{"formula": "AsCl₃", "sg": "R-3, #148", "xc": "MACE-MPA-0+D3(BJ) (machine-learned potential)", "minimum optical phonon frequency ω_min at the Γ point (imaginary modes negative) [cm-1]": 31.57}